| compound | functional | remark | result |
|---|---|---|---|
| NiSb2(101) (Pnnm)/CaS(100) (Fm-3m) interface | r2SCAN+rVV10 with HSE06 band edges | this method failed a lab check: a barrier's change between two metals on one substrate | φBn 1.68 eV; φBp 1.72 eV |
| Pd(111) on LaPO4(010) (monazite structure) | r2SCAN+rVV10 with HSE06 band edges | - | φBn 4.21 eV |
| Os(0001) in contact with TiO2-terminated BaTiO3(001) | r2SCAN+rVV10 with HSE06 band edges | - | φBn 0.09 eV |
| ScTe(10-10) (P6_3/mmc)/Ag2BaSnSe4(010) (I222) interface | r2SCAN+rVV10 with HSE06 band edges | this method failed a lab check: a barrier's change between two metals on one substrate | φBn 0.00 eV; φBp 0.87 eV |
| Ti5Sn3/GaSb(001) interface | r2SCAN with HSE06 band edges | this method failed its lab check | φBn 0.54 eV; φBp 0.00 eV |
| Ta3Sn/c-BN(110) interface | r2SCAN with HSE06 band edges | this method failed its lab check | φBn 3.05 eV; φBp 2.73 eV |
| Pt3Zn/ZnO(10-10) interface | r2SCAN with HSE06 band edges | this method failed its lab check | φBn 0.38 eV; φBp 2.11 eV |
| Hf5Ga3/In2AsP(001) interface | r2SCAN with HSE06 band edges | this method failed its lab check | φBn 0.01 eV; φBp 0.74 eV |